Calculated properties

| formula | symmetry | case | functional | result |
|---|---|---|---|---|
| Hf3Ti2C5 | Immm, orthorhombic | (010) facet, 4.5 Å film | MACE-MPA-0 (machine-learned potential) | surface energy 1.98 J/m² |
| AlIrCo4 | F-43m | - | r2SCAN | magnetic moment 1.30 μB per atom |
| BaIn4Ge2 | P4_2/mnm, tetragonal | - | PBEsol | lowest optical phonon at the zone centre (negative if imaginary) 27.24 cm⁻¹ |
| CdCo2F6 | P-31m | (10-10) surface, 9.0 Å film | HSE06 | mean distance to the nearest neighbour 1.995 Å; distance between the film's outermost nuclei 7.908 Å; shortest distance between two atoms 1.896 Å |